formula & case & theory & remark & anion-aligned VBM shift from the wurtzite film [eV] & conduction band minimum relative to that of the wurtzite film, aligned at the anions [eV] \\
\hline
GaN in the flat-layer P6_3/mmc-type hexagonal structure (planarity imposed), with Zn on 16.7% and Hf on 16.7% of cation sites & Ga32Zn8Hf8N48 SQS supercell, one configuration, coherent with wurtzite (0001) at +2% biaxial strain & HSE06 on r²SCAN+rVV10 geometries & not checked against measurements & 0.30 & 0.27 \\